DFT results

| compound | space group | functional | conduction-electron plasma energy [eV] |
|---|---|---|---|
| ScHfSn | P63/mmc, hexagonal | r2SCAN, from the optical spectrum | 3.88 |
| D024 TiPt3 | P63/mmc | r2SCAN, from the optical spectrum | 1.65 |
| Zr4N3 | C2/m, monoclinic | r2SCAN, from the optical spectrum | 3.98 |
| orthorhombic CaVO3 | - | r2SCAN, from the optical spectrum | 2.26 |